Computed values

With PBEsol on r2SCAN+rVV10 geometries, we obtain for a shorted metal-ferroelectric-metal structure of Pca2_1 Hf0.5Zr0.5O2(001) with Mo(110) as top and bottom electrodes (8 cation planes thick, ordered alloy, bcc Mo strained to fit the film, abrupt single-domain model, polarization counted from cubic fluorite, with Mg in place of all the outermost cations and 1 O removed for each outermost cation at its top interface, polarized toward the top interface) (remark: not checked against measurements; the film became distorted at an interface) an out-of-plane electric field E_film (negative if opposed to the polarization P) of 3.8 MV/cm. With RPBE on r2SCAN+rVV10 geometries, we obtain for a shorted metal-ferroelectric-metal structure of Pca2_1 Hf0.5Zr0.5O2(001) with W(110) as top and bottom electrodes (8 cation planes thick, ordered alloy, bcc W strained to fit the film, abrupt single-domain model, polarization counted from cubic fluorite, with 1/2 O removed for each outermost cation at its top interface, polarized away from the top interface) (remark: not checked against measurements) an out-of-plane electric field E_film (negative if opposed to the polarization P) of 2.7 MV/cm.